| Compound | Symmetry | System | experimental value | Theory | Result |
|---|---|---|---|---|---|
| Ga3PdLa | #107 | - | - | DFT (r2SCAN) | average volume per atom 20.0 A^3/atom |
| α-zirconium nitride iodide | #59 | - | - | r2SCAN+rVV10 | average volume per atom 24.3 A^3/atom |
| SiO2: α-quartz with 1 C and 2 H added, in charge state +2, structure 78e19b | - | - | - | Our DFT code (PBEsol) | net change in energy since the start -3.92 eV |
| BaGaSi | P-6m2 | (0001) surface | - | r2SCAN+rVV10 | surface energy 1.10 J/m² |
| NpNBr | #129 | - | - | DFT (r2SCAN) | ρ 8.57 g/cm^3; E_coh 5.33 eV/atom |
| KAs2F7 | #14 | - | - | r2SCAN+rVV10 | ΔH_f -2.50 eV/atom |
| CoZrGe | #62 | - | - | DFT (r2SCAN) | magnetic moment per atom 0.00 μB/atom |
| ordered Ba0.2Ca0.8Te | #194 | - | - | hybrid DFT (HSE06) | calculated bandgap 2.14 eV |
| Th3P4-type Pa3As4 | - | - | - | DFT (PBE) | average volume per atom 22.5 A^3/atom |
| potassium bromide | #131 | - | KBr (Fm-3m): formation enthalpy -392.17 kJ/mol, or -2.0323 eV/atom (298 K) | DFT (r2SCAN) | ΔH_f -1.80 eV/atom |
| Ni2CeGe2 | #129 | NSP calculation | - | DFT (r2SCAN) | ΔH_f -0.69 eV/atom |
| lead tetrafluoride | #139 | - | - | DFT (r2SCAN) | calculated bandgap 2.72 eV |
| Ru3BaSi2 | #191 | - | - | DFT (r2SCAN) | calculated bandgap 0.00 eV |
| CuAgI2 | #129 | (001)-oriented surface | - | r2SCAN+rVV10 | IP from the functional used for the slab 5.03 eV; EA (slab functional) 3.67 eV |
| Be2Pt3La | #191 | - | - | DFT (PBE) | magnetic moment per atom 0.00 μB/atom |
| HCC-Si(NH)-Si-H dimer structure (ε = −1%) | - | - | - | VASP (PBE, half hole) | N(1s) core-electron binding energy shift -1.50 eV; ΔE_B(Si 2p) of the left atom 0.68 eV; Si 2p core-level shift of the right atom 0.04 eV |